## rutile O2Ti (P42/mnm), Mg at the Ti position, total magnetic moment 1 μB for q = -1 and 0 μB for q = -2
DD-r2SCAN results
remark: one charge is never the lowest (negative U); depends on the cell's size; the host also self-traps holes; from an extrapolated curve; such barriers missed their lab check, and real ones can be far lower
classical barrier to hole trapping by the defect in charge state -2, from configuration-coordinate curves: 0.18 eV
nonradiative hole capture barrier in the Marcus approximation, charge state -2 before capture: 0.18 eV

## 4H-SiC (P63mc), S on C's site next to a vacancy of C, on the hexagonal site of C and the hexagonal site of C, net spin 1 μB at charge +1 and 0 μB at charge 0
r²SCAN results
remark: such barriers missed their lab check, and real ones can be far lower
height of the crossing point above the initial-state minimum in the configuration coordinate diagram, electron capture at q = +1: 0.40 eV
ΔEb for e⁻ capture (Marcus), initial charge state +1: 0.32 eV
classical barrier to hole trapping by the defect in charge state 0, from configuration-coordinate curves: 0.71 eV
nonradiative hole capture barrier in the Marcus approximation, charge state 0 before capture: 0.29 eV

## GaInO4Zn (P2/m), vacancy–Ga defect pair (V_In–Ga_Zn), with an ordered cation distribution, In sublattice site surrounded by 6 O at 2.19 Å on average, net spin moment 2 μB when the charge is +2 and 1 μB when it is +1
HISS results
remark: the same atoms are lower as another defect; such barriers missed their lab check, and real ones can be far lower
height of the crossing point above the initial-state minimum in the configuration coordinate diagram, electron capture at q = +2: 0.42 eV
ΔEb for e⁻ capture (Marcus), initial charge state +2: 0.46 eV
classical barrier to hole trapping by the defect in charge state +1, from configuration-coordinate curves: 0.00 eV
nonradiative hole capture barrier in the Marcus approximation, charge state +1 before capture: 0.00 eV

## beta-Ga2O3 (C2/m), H–vacancy defect pair (H_i–V_Ga), at the Ga site with 4 O neighbors (average distance 1.84 Å), spin moment 1 μB in the -1 charge state and 0 μB in the -2 charge state, with the -1 charge state in a metastable structure
DD-r2SCAN results
remark: the host also self-traps holes; from an extrapolated curve; such barriers missed their lab check, and real ones can be far lower
classical barrier to hole trapping by the defect in charge state -2, from configuration-coordinate curves: 0.22 eV

## wurtzite AlN (P63mc), C on Al's site, net spin 1 μB at charge 0 and 0 μB at charge -1
HISS results
remark: such barriers missed their lab check, and real ones can be far lower
height of the crossing point above the initial-state minimum in the configuration coordinate diagram, electron capture at q = 0: 0.02 eV
ΔEb for e⁻ capture (Marcus), initial charge state 0: 0.01 eV
nonradiative hole capture barrier in the Marcus approximation, charge state -1 before capture: 1.14 eV

## zinc-blende GaP, Ni at the Ga position, total magnetic moment 2 μB for q = -1 and 1 μB for q = -2
HSE results
remark: such barriers missed their lab check, and real ones can be far lower
height of the crossing point above the initial-state minimum in the configuration coordinate diagram, electron capture at q = -1: 0.47 eV
ΔEb for e⁻ capture (Marcus), initial charge state -1: 0.32 eV

## monoclinic O2Zr, Ga at the Zr position, total magnetic moment 3 μB for q = +2 and 2 μB for q = +1
r²SCAN results
remark: the same atoms are lower as another defect; one charge would lose its carrier to a band; the host also self-traps holes; from an extrapolated curve; such barriers missed their lab check, and real ones can be far lower
classical barrier to hole trapping by the defect in charge state +1, from configuration-coordinate curves: 0.32 eV
nonradiative hole capture barrier in the Marcus approximation, charge state +1 before capture: 0.33 eV

## zinc-blende SZn, S monovacancy, total magnetic moment 1 μB for q = -1 and 0 μB for q = -2
HSE results
remark: such barriers missed their lab check, and real ones can be far lower
height of the crossing point above the initial-state minimum in the configuration coordinate diagram, electron capture at q = -1: 0.05 eV
ΔEb for e⁻ capture (Marcus), initial charge state -1: 0.05 eV

## α-Al2O3 (R-3c), Si at the Al position, total magnetic moment 0 μB for q = -1 and 1 μB for q = -2
DD-r2SCAN results
remark: it has rearranged away from the named sites; such barriers missed their lab check, and real ones can be far lower
height of the crossing point above the initial-state minimum in the configuration coordinate diagram, electron capture at q = -1: 0.26 eV

## alpha-quartz SiO2 (P3221), S on O's site next to Sn on Si's site, net spin 1 μB at charge +3 and 0 μB at charge +2, in a metastable form at charge +2
DD-r2SCAN results
remark: it has rearranged away from the named sites; one charge is never the lowest (negative U); an unsure charge correction; such barriers missed their lab check, and real ones can be far lower
classical barrier to hole trapping by the defect in charge state +2, from configuration-coordinate curves: 0.47 eV
nonradiative hole capture barrier in the Marcus approximation, charge state +2 before capture: 0.43 eV

## β-N4Si3 (P63/m), H–vacancy defect pair (H_i–V_N), N site, CN = 3 (Si), d_avg = 1.73 Å, M = 0 μB (q = +2), 1 μB (q = +1)
HISS results
remark: one charge is never the lowest (negative U); one vibration describes it poorly; such barriers missed their lab check, and real ones can be far lower
classical barrier to hole trapping by the defect in charge state +1, from configuration-coordinate curves: 0.58 eV
nonradiative hole capture barrier in the Marcus approximation, charge state +1 before capture: 0.21 eV

## Si-I, Sb–As defect pair (Sb_Si–As_Si), total magnetic moment 1 μB for q = +1 and 0 μB for q = 0
HSE results
remark: it has rearranged away from the named sites; the pair isn't bound at some charges; one vibration describes it poorly; from an extrapolated curve; such barriers missed their lab check, and real ones can be far lower
height of the crossing point above the initial-state minimum in the configuration coordinate diagram, electron capture at q = +1: 0.00 eV
classical barrier to hole trapping by the defect in charge state 0, from configuration-coordinate curves: 0.02 eV

## hexagonal La2O3 (P-3m1), Ti on La's site, net spin 0 μB at charge -1 and 1 μB at charge -2
HISS results
remark: the spin is unsure; a lower electronic state was found; such barriers missed their lab check, and real ones can be far lower
height of the crossing point above the initial-state minimum in the configuration coordinate diagram, electron capture at q = -1: 0.07 eV
ΔEb for e⁻ capture (Marcus), initial charge state -1: 0.07 eV

## zincite (OZn), Re at the Zn position, total magnetic moment 1 μB for q = +4 and 2 μB for q = +3
r²SCAN results
remark: an unsure charge correction; one charge would lose its carrier to a band; from an extrapolated curve; such barriers missed their lab check, and real ones can be far lower
height of the crossing point above the initial-state minimum in the configuration coordinate diagram, electron capture at q = +4: 0.26 eV
ΔEb for e⁻ capture (Marcus), initial charge state +4: 0.34 eV
nonradiative hole capture barrier in the Marcus approximation, charge state +3 before capture: 0.59 eV

## monoclinic HfO2 (P21/c), interstitial H next to interstitial O, net spin 1 μB at charge 0 and 0 μB at charge -1
r²SCAN results
remark: one charge is never the lowest (negative U); such barriers missed their lab check, and real ones can be far lower
height of the crossing point above the initial-state minimum in the configuration coordinate diagram, electron capture at q = 0: 0.61 eV

## cubic O3Y2, Y monovacancy, at the Y site with 6 O neighbors (average distance 2.28 Å), spin moment 0 μB in the -1 charge state and 1 μB in the -2 charge state, with the -1 charge state in a metastable structure
HISS results
remark: one charge is never the lowest (negative U); a lower electronic state was found; one charge would lose its carrier to a band; the host also self-traps holes; such barriers missed their lab check, and real ones can be far lower
classical barrier to hole trapping by the defect in charge state -2, from configuration-coordinate curves: 0.64 eV